[rev-vdW-DF2] elementary step PH3* → PH2* + H* at the Co/Si-terminated (110) surface of CoSi2: transition-state P–H bond length for the bond being broken = 1.46 angstrom, ν‡ (magnitude of the imaginary frequency, fixed slab) = 514 cm-1, net atomic Bader charges summed over the adsorbate in the transition state = -0.01 e, ZPE correction to the forward barrier = -0.05 eV
[rev-vdW-DF2] cleavage of PH2* into PH* and H* on Al/Cu-terminated η2-CuAl(001) (setting with b shortest and a longest): transition-state P–H bond length for the bond being broken = 1.83 angstrom, ν‡ (magnitude of the imaginary frequency, fixed slab) = 908 cm-1, net atomic Bader charges summed over the adsorbate in the transition state = -1.30 e, ZPE correction to the forward barrier = -0.15 eV